compound  space group  system  method  remark  result
H_fcc/Ru(0001) at θ_H = 1  -  C atom (in C8H21HfO4; bonded to 2 H, O and C; C-O 1.45 Å, C-C 1.51 Å) of reacted Hf(OEt)4 (turned into C8H21HfO4 (with H from the slab, on Ru)), surface coverage 0.63 nm⁻²  PBEsol ΔSCF on r2SCAN+rVV10 geometries  not checked against measurements; other products may be lower  core-level C 1s binding-energy shift (relative to C bonded to 2 H, O and C in gaseous Hf(OEt)4, after adding the adsorbate-free surface's work function) -0.40 eV
ZnO (zinc oxide)  -  manganese atom occupying a zinc lattice site (Mn_Zn), +1 charge state with 4 unpaired e⁻  HSE06 hybrid DFT  from a small supercell, whose images affect the defect strongly  distance from Mn to O (the nearest O) 1.86 Å; stretching force constant between Mn and O (the nearest O) 7.2 eV/Å²; distance from Mn to O (the 2nd to 3rd nearest O) 1.90 Å; stretching force constant between Mn and O (the 2nd to 3rd nearest O) 5.9 eV/Å²; distance from Mn to O (the 4th nearest O) 1.98 Å; stretching force constant between Mn and O (the 4th nearest O) 5.0 eV/Å²
a-In-Ga-O (cation ratio In:Ga = 1:2)  -  Ga atom (bonded to 5 O at 1.87 to 1.98 Å) (the lower in coupling of 2 such), quenched sample no. 7, free of defects  r2SCAN with semicore states  such values missed their lab check; a learned potential made the glass  quadrupole coupling C_Q of ⁷¹Ga 11.0 MHz
alpha-Al2O3  R-3c, No. 167  silicon atom occupying an aluminum lattice site adjacent to a calcium atom occupying an aluminum lattice site (Si_Al–Ca_Al), charge -2, C1 symmetry, atom: the defect's Si, with 3 O as neighbours  r2SCAN meta-GGA  -  single-atom (Einstein) wavenumber (stiffest axis, with all other atoms held) 601 cm-1; single-atom (Einstein) wavenumber (middle axis, with all other atoms held) 565 cm-1; single-atom (Einstein) wavenumber (softest axis, with all other atoms held) 488 cm-1